Calculated properties

Ga3AlO6 (P-1), Mo replacing Ga (Mo_Ga) | the study of a defect in HSE06 (with r2SCAN's lattice and size correction) | defect's donor level by HSE06, below the conduction-band bottom: 1.49 eV | defect's deepest level by HSE06, from the nearer band edge: 1.92 eV
CuAu-ordered Ga2SbAs (P-4m2), S on Sb's site | a hydrogen-like model (on r2SCAN+rVV10's band mass) (remark: a hydrogen-like estimate) | defect's donor level by HSE06, below the conduction-band bottom: 0.00 eV | defect's deepest level by HSE06, from the nearer band edge: 0.00 eV
MgBeTe2 (I-42d), Br on Te's site | the study of a defect in HSE06 (with r2SCAN+rVV10's lattice and size correction) | defect's donor level by HSE06, below the conduction-band bottom: 0.31 eV | defect's acceptor level by HSE06, above the valence-band top: 2.64 eV | defect's deepest level by HSE06, from the nearer band edge: 0.31 eV
cristobalite-type germanium(IV) oxide (P4_12_12), vanadium replacing Ge | the study of a defect in HSE06 (with r2SCAN's lattice and size correction) | defect's donor level by HSE06, below the conduction-band bottom: 2.47 eV | defect's acceptor level by HSE06, above the valence-band top: 4.78 eV | defect's deepest level by HSE06, from the nearer band edge: 2.47 eV
Zn2TeSe (R3m), Al replacing Zn (Al_Zn) | a hydrogen-like model (on r2SCAN's band mass) (remark: a hydrogen-like estimate) | defect's donor level by HSE06, below the conduction-band bottom: 0.02 eV | defect's deepest level by HSE06, from the nearer band edge: 0.02 eV
SrBi2O4 (C2/m), Sn on Bi's site | the study of a defect in HSE06 (with r2SCAN+rVV10's lattice and size correction) | defect's donor level by HSE06, below the conduction-band bottom: 1.68 eV | defect's acceptor level by HSE06, above the valence-band top: 2.10 eV | defect's deepest level by HSE06, from the nearer band edge: 1.68 eV
indium(II) sulfide (InS) (Pnnm), N replacing S (N_S) | the study of a defect in HSE06 (with r2SCAN's lattice and size correction) | defect's donor level by HSE06, below the conduction-band bottom: 1.83 eV | defect's acceptor level by HSE06, above the valence-band top: 0.79 eV | defect's deepest level by HSE06, from the nearer band edge: 0.79 eV
Hf3ZrO8 (P-1), Ta replacing Hf (Ta_Hf) | the study of a defect in HSE06 (with r2SCAN's lattice and size correction) | defect's donor level by HSE06, below the conduction-band bottom: 1.06 eV | defect's acceptor level by HSE06, above the valence-band top: 5.06 eV | defect's deepest level by HSE06, from the nearer band edge: 1.06 eV
yttrium molybdate (Y2Mo3O12) (Pba2), Ba replacing Y (Ba_Y) | the study of a defect in HSE06 (with r2SCAN's lattice and size correction) | defect's donor level by HSE06, below the conduction-band bottom: 4.10 eV | defect's acceptor level by HSE06, above the valence-band top: 1.07 eV | defect's deepest level by HSE06, from the nearer band edge: 1.07 eV
4H-carborundum (P6_3mc), N replacing Si (N_Si) | the study of a defect in HSE06 (with r2SCAN's lattice and size correction) | defect's donor level by HSE06, below the conduction-band bottom: 1.26 eV | defect's acceptor level by HSE06, above the valence-band top: 2.17 eV | defect's deepest level by HSE06, from the nearer band edge: 1.26 eV
wolframite-type magnesium molybdate, Ni replacing Mg (Ni_Mg) | the study of a defect in HSE06 (in r2SCAN's lattice) | defect's donor level by HSE06, below the conduction-band bottom: 3.40 eV | defect's acceptor level by HSE06, above the valence-band top: 3.86 eV
fergusonite yttrium orthoniobate, Mo replacing Nb (Mo_Nb) | the study of a defect in HSE06 (with r2SCAN's lattice and size correction) | defect's donor level by HSE06, below the conduction-band bottom: 2.05 eV | defect's acceptor level by HSE06, above the valence-band top: 4.03 eV | defect's deepest level by HSE06, from the nearer band edge: 2.05 eV